## LaAl3C3 [P63/mmc], at 6 GPa
rev-vdW-DF2 results
density of states within about 0.4 eV of the Fermi energy: 0.187 states/eV per atom

## NbTaCN [#166], R-3m configuration, 25% heteroatomic pairs
DFT (LDA) results
density of states within about 0.4 eV of the Fermi energy: 0.307 states/eV per atom

## Nb7TaP8 [#10]
LAK results
density of states within about 0.4 eV of the Fermi energy: 0.663 states/eV per atom

## Hf2Se3Te [#164], P-3m1 configuration, 25% heteroatomic pairs
PBE+D3(BJ) results
density of states within about 0.4 eV of the Fermi energy: 0.183 states/eV per atom
energy relative to the P3m1 ordering with 25% unlike pairs: -0.002 meV/atom

## Mo3NbS8 [#44], (001) plane strained biaxially by +1%, remaining dimensions unchanged
PBE+D3(BJ) results
remark: doubtful
density of states within about 0.4 eV of the Fermi energy: 0.241 states/eV per atom

## NbTaO4 [#31]
DFT (PBE) results
density of states within about 0.4 eV of the Fermi energy: 0.410 states/eV per atom

## TiV3O8 [Cm], -1.2% biaxial strain in the (001) plane
rSCAN results
density of states within about 0.4 eV of the Fermi energy: 0.250 states/eV per atom
spin polarisation in the vicinity of the Fermi level: 99.65 %
maximum site-projected spin moment: 1.231 μ_B

## VZrHf2Se8 [#164]
PBE+D3(BJ) results
density of states within about 0.4 eV of the Fermi energy: 0.324 states/eV per atom
spin polarisation in the vicinity of the Fermi level: 52.39 %
maximum site-projected spin moment: 1.232 μ_B